Calculations on SrCaY4O8 (space group F-43m) (-1.6% equibiaxial strain in (001)) with DFT-r2SCAN (remark: doubtful) yield a direction-averaged hole mass m<sub>h</sub> (harmonic mean) of 1.567 m_e.